- LaLuO3 (space group P3m1, trigonal): DFT-PBEsol minimum optical phonon frequency ω_min at the Γ point (imaginary modes negative) 100.0 cm-1, average ε_∞ 4.604
- AlB3N2P2 (space group Amm2, orthorhombic): GFN1-xTB (tight binding) (remark: doubtful: it relaxed to a cell whose proportions differ from the given one's by over 8%) minimum optical phonon frequency ω_min at the Γ point (imaginary modes negative) -430.6 cm-1